Sc6Sn2Ge (P-62m)
functional: DFT-r2SCAN
T_C: 688 K
spin-wave stiffness coefficient: 590 meV Å²
exchange constant A: 6.8 pJ/m

Bi2Te3/PbI2 vdW heterojunction
functional: HSE06 with a spin-orbit shift
theoretical bandgap of the bottom layer: 2.450 eV
theoretical bandgap of the top layer: 0.439 eV

NiIrZn2 (No. 123)
functional: DFT-r2SCAN
energy width ΔE of the hyperbolic window: 0.00 eV

Ni2RuPt (No. 123)
functional: DFT-r2SCAN
Ru quadrupolar coupling magnitude: 5.51 MHz
highest nuclear quadrupole resonance frequency of ruthenium: 1.65 MHz
zz component of the Pt electric-field-gradient tensor in its principal axis system: 8.81 ×10²¹ V/m²
η_Q(Pt): 0.00

TlPdTc2O8 (No. 2)
functional: r2SCAN shifted to the HSE06 gap
n(589 nm) at 12° from the b axis: 2.36
refractive index at 589 nm for light polarized at 30° to a: 2.41
refractive index (589 nm, 40° from c): 3.06

La4Au (No. 87)
functional: DFT-r2SCAN
Au quadrupolar coupling magnitude: 110 MHz
highest nuclear quadrupole resonance frequency of gold: 54.9 MHz

CoNbTe2 (No. 64)
functional: r2SCAN with spin–orbit coupling
anisotropy constant K: 0.39 MJ/m³
magnetic anisotropy energy (MAE): 0.22 meV per magnetic atom

BaAuF6 (P-1), 197Au Mössbauer spectrum
functional: DFT-r2SCAN
nuclear quadrupole splitting of Au: -2.63 mm/s
zz component of the Au electric-field-gradient tensor in its principal axis system: -24.7 ×10²¹ V/m²
η_Q(Au): 0.12

Ba7Zr(BO3)6 (R-3), Ba on Zr's site, in the growth that favours it most
functional: r2SCAN with HSE06 band edges
remark: further charges may be stable
formation energy at the VBM for charge state -1: 2.76 eV

La4IrGa3 (No. 25), 193Ir Mössbauer spectrum
functional: DFT-r2SCAN
nuclear quadrupole splitting of Ir: -3.99 mm/s
zz component of the Ir electric-field-gradient tensor in its principal axis system: -25.9 ×10²¹ V/m²
η_Q(Ir): 0.07

Sr3AuAl3Si2 (No. 189)
functional: DFT-r2SCAN
zz component of the Au electric-field-gradient tensor in its principal axis system: 1.44 ×10²¹ V/m²
η_Q(Au): 0.00

Mg2Ir3Ge (R-3m)
functional: DFT-r2SCAN
Ir quadrupolar coupling magnitude: 516 MHz
highest nuclear quadrupole resonance frequency of iridium: 258 MHz

TaVRhIr (No. 119)
functional: DFT-r2SCAN
zz component of the Ir electric-field-gradient tensor in its principal axis system: 1.15 ×10²¹ V/m²
η_Q(Ir): 0.62

Cr2Te3 (No. 163)
functional: r2SCAN with spin–orbit coupling
anisotropy constant K: 1.20 MJ/m³
magnetic anisotropy energy (MAE): 0.48 meV per magnetic atom
magnetocrystalline anisotropy field μ₀H_A: 5.5 T
magnetic hardness parameter κ: 2.24
theoretical maximum energy product: 60 kJ/m³

Zr10Ir3Pt3 (P-62m), 193Ir Mössbauer spectrum
functional: DFT-r2SCAN
nuclear quadrupole splitting of Ir: 0.32 mm/s
zz component of the Ir electric-field-gradient tensor in its principal axis system: 2.07 ×10²¹ V/m²
η_Q(Ir): 0.19

LaTiTaIr2 (No. 119), 193Ir Mössbauer spectrum
functional: DFT-r2SCAN
nuclear quadrupole splitting of Ir: -3.71 mm/s
zz component of the Ir electric-field-gradient tensor in its principal axis system: -23.8 ×10²¹ V/m²
η_Q(Ir): 0.27

K2UO4 (No. 139), Sm substitutional on U (Sm_U), in the growth that favours it most
functional: r2SCAN with HSE06 band edges
midgap formation energy: 2.35 eV

Ca5Ge2N6 (No. 15), electrons
functional: r2SCAN with spin–orbit coupling
maximum PF/τ at 600 K: 8.8 ×10¹⁰ W/(m K² s)
maximum PF/τ at 900 K: 18 ×10¹⁰ W/(m K² s)

Rh2Pd5Pt5 (No. 12)
functional: r2SCAN with spin–orbit coupling
anisotropy constant K: 1.34 MJ/m³
magnetic anisotropy energy (MAE): 0.75 meV per magnetic atom
magnetocrystalline anisotropy field μ₀H_A: 7.9 T
magnetic hardness parameter κ: 3.04
theoretical maximum energy product: 36 kJ/m³

TiSi2(010) [Cmcm]/TiW(100) [bcc (100)] junction
functional: r2SCAN+rVV10
remark: the work of separation and contact potential missed their lab checks
contact potential V_c: 1.08 eV

Na2Tl2OsO6 (C2/m)
functional: r2SCAN shifted to the HSE06 gap
α_direct at λ = 589 nm: 30 per μm

MgZr2Co3 (No. 123)
functional: r2SCAN with spin–orbit coupling
Zr orbital moment for magnetization along the c axis: -0.005 μ_B

MoSe2(0001)/Bi2OS2(001) heterojunction
functional: r2SCAN+rVV10 with HSE06 band edges
valence band offset of the film with respect to the substrate: 0.08 eV
conduction band offset of the film with respect to the substrate: 0.81 eV

Co2Rh3Pt2 (No. 65)
functional: DFT-r2SCAN
zz component of the Pt electric-field-gradient tensor in its principal axis system: -5.36 ×10²¹ V/m²
η_Q(Pt): 0.84